DFT results

formula & symmetry & system & method & remark & result \\
\hline
H_i defect in amorphous In-Zn oxide, cation ratio In:Zn = 1:2 & - & 156-atom sample no. 7, Fermi level at the conduction band minimum, against ½H2 & HSE06 (relaxed in HSE06) & a learned potential made the glass; the activation energy is too high, to judge by measurements; corrected for the glass's own relaxation & formation plus migration energy for long-range diffusion, from the lowest-energy site, charge state +1 -0.21 eV \\
Pd2Si (palladium silicide) & P-62m, no. 189 & unsupported 1.68-nm-thick nanosheet with (10-10) faces, made, 21 atomic layers, both faces Pd-terminated and cut 0.34 Å above the next Si layer, 300 K, current along [1-210] & RPBE on rescaled r²SCAN geometries & not checked against measurements & conductance per unit width in the ballistic limit 6.19 G₀/nm; area-specific ballistic conductance G_bal/A 0.281 ×10¹⁵ S/m²; per-area ballistic conductance ratio (G/A)/(G/A)_bulk 0.783; conductivity ratio σ/σ_bulk assuming equal, constant relaxation times 0.569 \\
alpha-bismuth(III) selenide & - & P incorporated on the Se sublattice, on the 6c site with 3 Bi neighbours at a mean 2.85 Å & DFT-HSE06 & spin-orbit coupling matters here, and is left out; a charge may not be stable; an unsure finite-size correction; this method missed its lab check & transition level ε(5+/-) measured from the VBM 0.30 eV; transition level ε(5+/-) measured down from the CBM 0.54 eV \\
Ir (iridium) & Fm-3m, no. 225 & Zn randomly substituted for Ir, 2.9 per 100 lattice sites & DFT-PBEsol & - & density of states at the Fermi level 0.88 states/(eV atom) \\